{"formula": "Cd2(BF4)As", "sg": "P212121", "xc": "an independent-particle absorption spectrum (r2SCAN+rVV10, shifted to HSE06's gap)", "birefringence at 589 nm": 0.176, "refractive index at 589 nm": 2.15, "calculated height of the onset of absorption above the band gap [eV]": 0.18}
{"formula": "NaLiPo", "sg": "P4/nmm", "xc": "r2SCAN+rVV10", "magnetic moment [μB/atom]": 0.00}
{"formula": "CaMgGa", "sg": "P6̄2m, no. 189", "xc": "r2SCAN", "volume [Å³/atom]": 24.2}
{"formula": "BaMg₂F₆", "sg": "P4/mmm, no. 123", "xc": "HSE06", "calculated band gap [eV]": 9.64}
{"formula": "La₄OsBr₄", "sg": "C2/c, no. 15", "case": "temperature: 300", "xc": "Boltzmann equation in r2SCAN", "mean lattice thermal conductivity at 300 K by the Boltzmann equation in r2SCAN [W/(m K)]": 0.50}
{"formula": "KIO₃", "sg": "Pc, no. 7", "xc": "r2SCAN", "hydrostatic piezoelectric coefficient [pC/N]": 24.6, "largest piezoelectric shear coefficient [pC/N]": 37.7, "largest coupling of a shear thickness vibration [%]": 18.7}
{"formula": "CaCd₂Ge₂", "sg": "I4/mmm, no. 139", "xc": "r2SCAN", "density [g/cm³]": 5.95, "energy above competing phases [meV/atom]": 64, "cohesive energy [eV/atom]": 2.68, "states at Fermi level [per eV per atom]": 0.38}
{"formula": "PbBrCl3", "sg": "P21/m", "xc": "DD-RSH-CAM with spin-orbit coupling", "calculated excess of the least direct gap over the band gap by DD-RSH-CAM [eV]": 0.35}